First-principles data

1. wurtzite ZnO with Ti on 4.17% of the cation sites and compensating vacancies on 4.17% of the cation sites, stress-free, one quasi-random Zn44Ti2O48 cell: DFT (PBEsol) (remark: the same calculation in r2SCAN+rVV10 missed its lab check) in-plane optical dielectric constant (perpendicular to c) 4.88, electronic dielectric constant along [0001] 4.95
2. orthorhombic hafnium oxide HfO2 [Pca21], Mo_i, at the energy minimum of the migration path: DFT (PBEsol) (remark: a rival form or path lies close; not checked against measurements) relaxation volume in charge state +2 with the Fermi level at the valence band maximum 14.8 Å³, relaxation volume ΔV_rel of the +2 charge state, Fermi energy at the conduction band edge 18.5 Å³
3. O(2×2)/Ru(0001) surface with hcp-site O at 1/4 ML coverage, surface Ru atom (bonded to O and 9 Ru, and to Br of the adsorbate; 1.1 Å below the adsorbate-free surface's top heavy atom; one of 3 alike) beside reacted HBr (split into Br (on Ru) and H (on Ru)), adsorption density 0.99 nm⁻²: r²SCAN ΔSCF on r²SCAN+rVV10 geometries (remark: other products may be lower) Ru 3d5/2 core-level binding energy (CLBE, Fermi-level reference, aligned to one measured peak) 280.20 eV, Ru 3d5/2 binding energy shift relative to the substrate peak 0.21 eV, initial-state Ru 3d5/2 chemical shift referenced to the substrate signal 0.25 eV, Ru 3d5/2 XPS shift due to final-state effects, measured from the substrate's own peak -0.04 eV
4. decomposition of HCN* into CN* and H* over Si/Ti-terminated TiSi2(131) in the C54 phase (lattice constants ordered a < b < c): rev-vdW-DF2 (remark: this method missed its lab check; the surface itself rearranges) barrier height from the adsorbed reactant to the transition state 0.71 eV
5. α-cristobalite SiO2(101) with 4.9 single silanols per nm², C atom (in C13H17HfO; bonded to 3 H and C; one of 2 alike) of the adsorbed product of the step O-H* + Hf(MeCp)2Me(OMe) → O-Hf(MeCp)2(OMe)* + CH4, coverage 0.61 per nm²: HSE06 ΔSCF on r²SCAN+rVV10 geometries (remark: not checked against measurements; the product may have lower forms) core-level C 1s binding-energy shift (relative to C bonded to 3 H and C in gaseous Hf(MeCp)2Me(OMe)) -0.18 eV
6. cubic Cu [Fm-3m], O trapped at a vacancy, exposed to O2 gas at 1 bar, equilibrium vacancy population, compound formation suppressed: RPBE on rescaled r²SCAN geometries (remark: not checked against measurements) common logarithm of the equilibrium O-to-host atom ratio in solid solution at 100 °C -11.9, common logarithm of the equilibrium O-to-host atom ratio in solid solution at 400 °C -8.1, common logarithm of the equilibrium O-to-host atom ratio in solid solution at 800 °C -6.2
7. amorphous InGaZnO4 (cooled at 270 K/ps), Ga atom (neighbours O at 1.85, 1.87 and 1.93 Å; H at 1.57 Å; nearest metal Zn at 3.00 Å; 1.57 Å from the defect) at an O vacancy holding one H (charge -1; as H on metal; the missing O was bonded to 2 In, 1 Ga and 1 Zn; nearest metals In at 1.9 Å, Ga at 1.9 Å, Zn at 2.0 Å, In at 2.7 Å and Ga at 3.6 Å): LAK on r²SCAN geometries (remark: such values missed their lab check; a learned potential made the glass; it may ionize in a larger cell; metals trap two of the electrons, and in HSE06 such forms are almost never as stable as charge +1) ⁷¹Ga NMR quadrupolar coupling parameter C_Q 21.7 MHz, EFG asymmetry parameter η 0.85
8. amorphous oxide with a metal composition of In:Ga:Zn = 2:2:1, O atom (bonded to 3 In; 2.36 Å from the defect) at interstitial H (charge -1; as a hydroxyl; nearest metals In at 2.6 Å, In at 2.6 Å, In at 2.8 Å, Zn at 3.1 Å and In at 3.2 Å): HSE06 on r²SCAN geometries (remark: such values missed their lab check; a learned potential made the glass; metals trap two of the electrons, and in HSE06 such forms are almost never as stable as charge +1; includes a lasting rearrangement of the glass) ¹⁷O QCC (C_Q) 4.90 MHz